First-principles data

Task: estimate the DFT (r2SCAN) result for Ca3TeO6 (space group R-3) (at 300 K).
Answer: lattice thermal conductivity along the a axis within a single 100 nm grain 2.7 W/(m·K), phonon thermal conductivity in the b direction inside one 100 nm grain 2.7 W/(m·K) and lattice contribution to the thermal conductivity along c within one grain of size 100 nm 2.2 W/(m·K)

Q: What does DFT (r2SCAN) give for NaEuCu2F8 (space group I422) (at 300 K)?
A: The lattice thermal conductivity along the a axis within a single 100 nm grain is 1.7 W/(m·K), the phonon thermal conductivity in the b direction inside one 100 nm grain is 1.7 W/(m·K) and the lattice contribution to the thermal conductivity along c within one grain of size 100 nm is 1.9 W/(m·K).

Task: estimate the DFT (r2SCAN) result for ordered Ba0.5Sr0.5F2 (space group I41/amd) (at 300 K).
Answer: lattice thermal conductivity along the a axis within a single 100 nm grain 3.1 W/(m·K), phonon thermal conductivity in the b direction inside one 100 nm grain 3.1 W/(m·K) and lattice contribution to the thermal conductivity along c within one grain of size 100 nm 3.4 W/(m·K)

Task: estimate the DFT (r2SCAN) result for wurtz-stannite Li2CdGeO4 (at 300 K).
Answer: lattice thermal conductivity along the a axis within a single 100 nm grain 6.5 W/(m·K), phonon thermal conductivity in the b direction inside one 100 nm grain 2.4 W/(m·K) and lattice contribution to the thermal conductivity along c within one grain of size 100 nm 3.6 W/(m·K)